Calculations on a two-dimensional crystal of GeP (biaxially strained in plane by -1.2%) with HSE06@PBE yield an EA of 3.6 eV.
With LDA, we obtain for a two-dimensional crystal of NaSbBr₄ (in the AgSbBr₄ lattice) an EA of 4.9 eV.